DFT results

According to DFT-r2SCAN, Tl4Pb8Bi4HTe16 [I4mm] (spin polarisation off) has a cell volume per atom of 34 Å3/atom.
At the DFT-r2SCAN level, Ti16N19 [Fmmm] shows a Wulff area fraction of the main facet family of 91 %, a flatness of the equilibrium crystal shape of 19.70, an elongation of the equilibrium morphology of 1.19 and a Wulff shape sphericity Ψ of 0.29.
According to DFT-r2SCAN, a (001) slab of TlBa15W7TcO40 [Cm] has a surface energy of 0.5 J/m^2.
According to r2SCAN+U, a (100) slab of LuIG (Lu3Fe5O12) (remark: may be polar) has a surface energy of 1.8 J/m^2.
At the DFT-r2SCAN level, a (100) slab of Cd2GeSiP4 [I-4] shows a surface energy of 0.9 J/m^2.
At the DFT-r2SCAN level, CaNb2O4 [Cmcm] (remark: the magnetic order is undecided) shows a magnetic moment per atom of 0.0 μB/atom.
At the DFT-r2SCAN level, the (01-18) surface of La2Ni2Se [R-3m] shows a surface energy of 0.9 J/m^2.
At the r2SCAN+D4 level, Sb2SeS2 [R-3m] shows a modulus of elasticity in shear of 20 GPa and a Young's modulus of 50 GPa.